First-principles data

r²SCAN predicts that orthorhombic Ba2SeH2 [Fmmm] has a theoretical density of 4.852 g/cm³, an average nearest-neighbour interatomic distance of 2.812 Å and a mean separation ⟨d⟩ between selenium and its 20 closest neighbors of 3.856 Å.